Calculated properties

InP, substitutional Ni impurity at the In site (Ni_In), total magnetic moment 3 μB for q = 0 and 2 μB for q = -1
functional: DFT-HSE06
remark: a real capture probably passes through an excited state; such barriers missed their lab check, and real ones can be far lower
Marcus barrier height for electron trapping at the defect with charge 0: 1.42 eV
Marcus barrier height for hole trapping at the defect with charge -1: 0.00 eV

the reaction O2* → 2 O* on Ru(0001) precovered with 5.9 CH3 per nm², 1.02 nm² cell
functional: harmonic transition-state theory on optB88-vdW//rev-vdW-DF2
remark: the same calculation in rev-vdW-DF2 missed its lab check on clean surfaces' barriers; any barrier to entering the layer is left out
log10 of the reactive sticking coefficient at 300 °C, neglecting site blocking by the layer: 0.0

Rh in Fm-3m, cleavage through a sheet of Se on Rh sites in the (111) plane, 4.0 Se per nm² or 1 per 4 primitive cells of the plane, neutral cell, cut between atomic planes 2.19 Å apart
functional: r2SCAN+rVV10 on r2SCAN geometries
remark: the same calculation in r2SCAN missed its lab check; r2SCAN probably overstates the clean faces' magnetism
change in relaxed work of separation per Se atom (bulk-to-surface segregation energy, negative if embrittling): -2.15 eV
relative change in relaxed work of separation with respect to the pure crystal: -25.9 %

N penetration into Mo(111), θ_N = 5.8 nm⁻² (3 atoms/cell), least-bound atom, IS: lowest subsurface minimum at depth ≤ 2.15 Å, FS: lowest minimum at depth 2.15–4.3 Å, rest of the adlayer still adsorbed
functional: r2SCAN+rVV10 + harmonic transition-state theory on rescaled rev-vdW-DF2 geometries and vibrations
remark: not checked against measurements
log₁₀[k(200 °C)/s⁻¹]: -5.0
log₁₀[k(300 °C)/s⁻¹]: -1.8
log₁₀[k(400 °C)/s⁻¹]: 0.4

cubic Ta in Im-3m, No. 229, randomly distributed substitutional W on Ta sites, 6.0 defects per 100 lattice sites, static lattice, directionally averaged
functional: r2SCAN + Kubo-Greenwood on PBEsol geometries
electrical resistivity in the T → 0 limit: 3.0 uOhm cm
ρ_res/c (c = defect concentration): 0.50 μΩ cm per % of sites

Si, Bi–Si complex (Bi_Si–Si_i), spin-polarized, total moment 1 μB at charge state +2 and 0 μB at charge state +1, not the lowest-energy structure but a metastable one at charge state +2
functional: DFT-r2SCAN
remark: one charge is never the lowest (negative U); the pair isn't bound at some charges; this method missed its lab check
E(2+/+) - E_VBM: 0.07 eV
E_CBM - E(2+/+): 0.70 eV

(101) surface of α-cristobalite SiO2 with 4.9 Q³ silanols/nm², band of the bend of OH bonded to Si (mixed with the Si-O stretch of OH bonded to Si; 2 modes per cell) at the reacting site after the step O-H* + SiH3(NiPr2) → O-SiH3* + HNiPr2, 1.6 nm² surface cell
functional: r2SCAN+rVV10
remark: not checked against measurements; the product may have lower forms
IR intensity per cell with the field normal to the surface: 150 km/mol

shorted FeCAP made of (001)-oriented Pca21 Hf0.5Zr0.5O2 and Ag(110) electrodes, 8 cation planes thick, ordered alloy, fcc Ag strained to fit the film, abrupt single-domain model, polarization relative to cubic fluorite, at the interface P points away from
functional: r2SCAN+rVV10
remark: not checked against measurements; the electrode is strained by up to 6.8%; an electrode reconstructed; the film reconstructed here
areal density of contacts between oxygen in the film and silver in the electrode: 8.8 per nm²
minimum d(O–Ag) across the interface (film O, electrode Ag): 2.18 Å
mean contact distance between the film's oxygen and the electrode's silver atoms: 2.28 Å
areal density of contacts between zirconium in the film and silver in the electrode: 5.0 per nm²
minimum d(Zr–Ag) across the interface (film Zr, electrode Ag): 3.12 Å
mean contact distance between the film's zirconium and the electrode's silver atoms: 3.49 Å

corundum (Al2O3), Fe at an interstitial site (Fe_i), lowest-energy structure taken separately for each charge
functional: DFT-r2SCAN
remark: the supercell may bias an open shell's anisotropy; not checked against measurements
biaxial strain coefficient of the formation energy ((001) plane, tensile strain positive) in charge state +3, Fermi energy at the valence-band maximum: 70 meV/%
dE_f/dε (uniaxial stress ∥ [100], tensile ε > 0, q = +3, E_F = E_VBM): 25 meV/%

gaseous InCl2(AsH3), name: (arsine)dichloroindium
functional: binary-encounter-Bethe (BEB) theory on G0W0 levels//ωB97X-D3(BJ)
remark: not checked against measurements
electron-impact total ionization cross section (TICS) at 10 eV: 0.219 Å²
electron-impact total ionization cross section (TICS) at 12 eV: 1.05 Å²
electron-impact total ionization cross section (TICS) at 15 eV: 3.61 Å²
electron-impact total ionization cross section (TICS) at 20 eV: 7.77 Å²
electron-impact total ionization cross section (TICS) at 30 eV: 12.8 Å²
electron-impact total ionization cross section (TICS) at 50 eV: 16.5 Å²

CoSi2 in Fm-3m, randomly placed Co atoms on Si sites, 12.1 per 100 lattice sites, or 18% of the Si sites, begun with parallel moments
functional: DFT-PBEsol
N(E_F): 0.61 states/(eV atom)

amorphous GaZnO_x (Ga/Zn = 1/1), O atom (bonded to 1 Ga and 2 Zn; 2.90 Å from the defect) at an O vacancy (charge 0; the missing O was bonded to 1 Ga and 2 Zn; nearest metals Ga at 1.5 Å, Zn at 1.8 Å, Zn at 2.1 Å, Ga at 2.8 Å and Ga at 3.3 Å)
functional: DFT-r2SCAN
remark: not checked against measurements; a learned potential made the glass; with the core hole its sign may differ
O 1s binding energy shift without final-state effects, relative to the O average in the defect-free film: -0.07 eV
initial-state O 1s core-level shift (CLS) from the same atom's binding energy in the pristine structure: 0.08 eV

Pca2₁ ZrO2 with 3.12% Al on cation sites and 1.56% Cl on anion sites, relaxed lattice parameters and positions (zero stress), one Zr31AlO63Cl SQS, no configurational averaging
functional: r2SCAN+rVV10
crystal density: 5.930 g/cm³
effective polar phonon wavenumber: 300 cm-1

ZrCp(NMe2)3 adsorbed on fluorinated monoclinic ZrO2(-111), with 18.0 F per nm², non-dissociative adsorption, θ = 0.75 nm⁻²
functional: ωB97M-V//r2SCAN+rVV10
remark: not checked against measurements; the surface is metastable, as it has a lower form; a bond of the surface opens
E_ads (negative for stable adsorption): -1.31 eV

InSb, Ar at an interstitial site (Ar_i), chemical potentials referenced to the elemental phases
functional: rev-vdW-DF2 with HSE06 band edges
remark: an unsure finite-size correction; a lower state may be missing; not checked against measurements
midgap formation energy: 2.02 eV
ground-state defect charge for E_F − E_V = E_g/2: 0.00 e

the aqueous cleavage of the Si-O bond of Si(CH3)2(OH)-OSi(OH)3 (a cluster model of a low-k organosilicate) by F⁻ with NH4⁺, 3 further explicit waters, etchant at 1 mol/L, its parts already together, associative path
functional: PBE0-D3(BJ)/SMD//B3LYP-D4
remark: this method missed its lab check
overall free-energy barrier ΔG‡ (25 °C, largest climb from the reactants or any earlier minimum): 74.5 kJ/mol
per-bond log10 TST rate (rate in s⁻¹) for 1 M preassociated etchant at T = 25 °C: -0.3

zinc-blende ZnS in F-43m, No. 216, substitutional Ag impurity at the Zn site (Ag_Zn), lowest-energy structure taken separately for each charge
functional: DFT-HSE06
remark: not checked against measurements
thermodynamic transition level ε(0/-1) relative to the valence band maximum at a hydrostatic volumetric strain of -1.5%: 0.603 eV
thermodynamic transition level ε(0/-1) relative to the valence band maximum at a hydrostatic volumetric strain of +1.5%: 0.592 eV
thermodynamic transition level 0/-1 above the valence band edge for -2% biaxial strain on (001), in the most stable defect orientation: 0.601 eV
thermodynamic transition level 0/-1 above the valence band edge for +2% biaxial strain on (001), in the most stable defect orientation: 0.596 eV
thermodynamic transition level (0/-1) relative to the valence band maximum, uniaxial stress along [110] giving -1% strain, energetically preferred orientation: 0.589 eV
thermodynamic transition level (0/-1) relative to the valence band maximum, uniaxial stress along [110] giving +1% strain, energetically preferred orientation: 0.599 eV

MoSi2 in I4/mmm, Sb on Si's site, rich limits set by the pure elements or spontaneous vacancies, ignoring other compounds
functional: RPBE on r2SCAN geometries
remark: not checked against measurements; may not be converged with the cell's size
solution energy of Sb under Mo-rich conditions, relative to bulk Sb: 1.55 eV
solution energy of Sb under Si-rich conditions, relative to bulk Sb: 2.24 eV

reaction 2 Ru(Me-amd)2(CO)2(g) + 3 SiH3CH3(g) → Ru2Si3(s) + 4 CH3NCCH2(g) + 3/2 C2H2(g) + 4 HCN(g) + 4 CO(g) + 27/2 H2(g), Me-amd: N,N'-dimethylacetamidinate
functional: RPBE//rev-vdW-DF2
remark: this method missed its lab check, putting depositions too far uphill
electronic contribution to the reaction energy: 17.52 eV
free energy change of the reaction at 200 °C, 1 bar of each gas: 0.26 eV
free energy change of the reaction at 300 °C, 1 bar of each gas: -2.72 eV
free energy change of the reaction at 400 °C, 1 bar of each gas: -5.72 eV

gaseous AsH(iPr), name: hydrido(isopropyl)arsenic
functional: G0W0@ωB97X-D3(BJ)//ωB97X-D3(BJ)
remark: not checked against measurements
binding energy of occupied level 1 counted down from the HOMO, degenerate levels counted once: 8.5 eV
binding energy of occupied level 2 counted down from the HOMO, degenerate levels counted once: 9.6 eV
binding energy of occupied level 3 counted down from the HOMO, degenerate levels counted once: 9.9 eV
binding energy of occupied level 4 counted down from the HOMO, degenerate levels counted once: 11.5 eV
binding energy of occupied level 5 counted down from the HOMO, degenerate levels counted once: 12.5 eV
binding energy of occupied level 6 counted down from the HOMO, degenerate levels counted once: 12.7 eV

cuprite (Cu2O), H at an interstitial site (H_i), spin-polarized, total moment 0 μB at charge state +1 and 1 μB at charge state 0, not the lowest-energy structure but a metastable one at charge state 0
functional: HSE06 + one-dimensional multiphonon theory
remark: one vibration describes it poorly; from an extrapolated curve; near or past the s-wave limit, so it only shows fast capture; such values missed their lab check badly, and real capture can be far faster
electron capture cross-section σ_n at 300 K via direct multiphonon emission, defect charge q = +1 before capture: 4.6e-12 cm²
electron capture cross-section σ_n at 150 K via direct multiphonon emission, defect charge q = +1 before capture: 9.6e-12 cm²
electron capture cross-section σ_n at 450 K via direct multiphonon emission, defect charge q = +1 before capture: 2.9e-12 cm²
C_n (300 K, direct multiphonon capture, defect charge q = +1 before capture): 5.9e-05 cm³/s
E_σ for electron capture near 300 K, initial charge state q = +1: -0.03 eV

amorphous indium gallium zinc oxide with an atomic ratio of In:Ga:Zn = 4:1:1, In atom (neighbours O at 2.13, 2.13, 2.18, 2.21 and 2.23 Å; H at 1.86 Å; nearest metal Ga at 3.13 Å; 1.86 Å from the defect) at an O vacancy with one H 4.1 Å away (charge -1; as H on metal; the missing O was bonded to 3 In and 1 Ga; the metals nearest to the vacant site are In at 1.6 Å, In at 1.7 Å, In at 2.5 Å, In at 3.3 Å and In at 3.4 Å)
functional: HSE06 ΔSCF on r2SCAN geometries
remark: not checked against measurements; a learned potential made the glass; it may ionize in a larger cell; metals trap two of the electrons, and in HSE06 such forms are almost never as stable as charge +1; without the cell's charged background, about 0.2 eV higher per unit of positive charge
core-electron binding energy shift ΔCEBE of In 3d from the In mean in the defect-free film: -0.25 eV

bare Pt(111), ordered monolayer of the sulfonic acid C10H5F17O3S (R-SO3H → RSO3* + ½ H2, R = 1H,1H,2H,2H-perfluorodecyl), 3 molecules per nm², 1 per cell
functional: rev-vdW-DF2
remark: this kind of calculation missed its lab check
adlayer thickness from the outermost atom of the uncoated surface to that of the adsorbates, disregarding hydrogen: 13.2 Å

cubic BAs in F-43m, No. 216, Cd_B at the B core of the 90° Shockley partial dislocation, Burgers vector 1/6⟨112⟩, line along ⟨110⟩, glide plane (111), core structure: glide set, with the double-period reconstruction, one defect per 13.5 Å of line
functional: HSE06 on r2SCAN geometries
remark: not checked against measurements
thermodynamically stable defect charge state at the core, midgap Fermi level: 0.00 e
most stable charge state in the bulk with the Fermi level at mid-gap: -1 e
charge transition level ε(+1/0) at the dislocation core, relative to the bulk VBM: 0.51 eV
bulk defect level (0/-1) above E_v: 0.25 eV